Calculated properties

* monoclinic AuCsBr4 (space group P21/c): r2SCAN+rVV10 formation energy from the elements -0.9 eV atom⁻¹
* tetragonal NbCs4SbCl12 (space group P4/mmm): r2SCAN+rVV10 formation energy from the elements -1.9 eV atom⁻¹
* cubic PtLi (space group Pm-3m): r2SCAN formation energy from the elements -0.5 eV atom⁻¹
* orthorhombic CrAg3O4 (space group Amm2): r2SCAN+U formation energy from the elements -0.9 eV atom⁻¹
* Cs2CuNbSe4 (space group Fddd): r2SCAN+rVV10 formation energy from the elements -1.2 eV atom⁻¹
* tetragonal Sn2Au2Cs3 (space group P-42m): PBE formation energy from the elements -0.3 eV atom⁻¹
* PbAc2MnO6 (space group Fm-3m): r2SCAN+U formation energy from the elements -2.5 eV atom⁻¹
* orthorhombic SiH2IF (space group Cmc21): r2SCAN+D4 formation energy from the elements -0.9 eV atom⁻¹
* trigonal Hf2O (space group P-3m1): HSE06 formation energy from the elements -1.8 eV atom⁻¹
* (H3O)UO2(PO4) (space group P21): r2SCAN+rVV10 formation energy from the elements -2.2 eV atom⁻¹
* tetragonal BiBaCsO4 (space group I4mm): r2SCAN formation energy from the elements -1.8 eV atom⁻¹
* hexagonal Sn6Fe6Zr (space group P6/mmm): PBE formation energy from the elements -0.1 eV atom⁻¹